compound, case, method, remark, result
reaction Al(CH3CH(CH2)CH3)3(g) + CoH(PF3)4(g) → CoAl(s) + 3 CH3C(CH2)CH3(g) + 4 PF3(g) + 2 H2(g), -, r²SCAN+rVV10//rev-vdW-DF2, "this method missed its lab check, putting depositions too far uphill", electronic reaction energy 4.11 eV; reaction free energy with each gas at 1 bar (200 °C) -1.63 eV; reaction free energy with each gas at 1 bar (300 °C) -2.68 eV; reaction free energy with each gas at 1 bar (400 °C) -3.72 eV
diamond (carbon), "substitutional Mo (MoC), μ_tot(q = +2) = 0 μB, μ_tot(q = +1) = 1 μB", r²SCAN, "a lower electronic state was found; one charge would lose its carrier to a band; such barriers missed their lab check, and real ones can be far lower", classical capture barrier from the configuration-coordinate curves (hole capture at charge +1) 0.43 eV; Marcus capture barrier (hole capture at charge +1) 0.38 eV
the gas-phase reaction Mg(SiMe3)2 → Mg(SiMe3) + SiMe3, -, PBE0-D3(BJ), not checked against measurements, bond dissociation enthalpy at 298 K 208.5 kJ/mol; reaction entropy at 298 K and 1 bar 167 J/(mol K)
ordinary Ga–O bond in the vicinity of the interface of amorphous HfO2 on amorphous InGa3Zn2O8, "1.6 Å into the amorphous InGa3Zn2O8 from interface 2, total charge 0, reaction: among the atoms of Ga-O + H2, a step that breaks Ga-O, In-O, In-O, Hf-O, Hf-H and H-H and forms In-H, O-Hf and O-H", r²SCAN, one path at one site in one model; a more direct path may be much lower; the reactants have a lower arrangement; not checked against measurements, forward barrier 1.18 eV